Simulation summary

formula  symmetry  case  method  remark  result
MnP-type PtGe  Pnma  -  DFT (LDA)  -  density of states N(E) averaged over approximately EF ± 0.2 eV 0.240 states/eV per atom
RbSb2  Fd-3m, no. 227  on the lattice of KSb2  DFT-PBEsol  -  bulk modulus B 41 GPa
MoO3  -  sheet, +0.75% biaxial strain in its plane  DFT-PBE  -  electron band mass 0.73 m0
Ag3Au2Na3Se4  Cm, no. 8  -  MACE-MPA-0 (machine-learned potential)  -  volume 27.0 Å3/atom
MoTe2  -  freestanding sheet, -1.6% uniaxial strain in its plane, at right angles to a shortest lattice vector  CHGNet 0.3.0+D3(BJ) (machine-learned potential)  without LO-TO splitting  ω_max(Γ) 246 cm^-1
CoFe3MnNi  P4mm, no. 99  on the lattice of Fe3CoPtNi  DFT-PBE  -  density of states N(E) averaged over approximately EF ± 0.2 eV 1.195 states/eV per atom; spin polarisation in the vicinity of the Fermi level -27.94 %; maximum spin magnetic moment on a single atom 2.833 Bohr magnetons
Pt3PdGeSi3  Pm  +1.6% biaxial strain in the (001) plane  DFT-PBE  -  volume 15.9 Å3/atom
NiPS3  C2/m, no. 12  +3% uniaxial strain along [100]  vdW-DF-cx  not the ground state; doubtful  volume 18.1 Å3/atom
ordered WGe0.25Si1.75  Amm2, no. 38  at 8 GPa  DFT-r2SCAN  -  calculated E_gap 0.00 eV
STeW  -  freestanding sheet  DFT-HSE06  -  calculated lowest direct band-gap energy E_dir 2.056 eV
ordered W0.75Mo0.25Se2  Pmm2, no. 25  +1.5% biaxial strain in the (010) plane, other dimensions held  vdW-DF  -  reciprocal of the direction-averaged inverse hole effective mass 0.770 m0
ordered GaAs0.75P0.25  P-43m, no. 215  on the lattice of In4As3P  DFT-PBE  doubtful  lowest Γ-point phonon frequency excluding acoustic modes (imaginary reported as negative) 82.62 cm^-1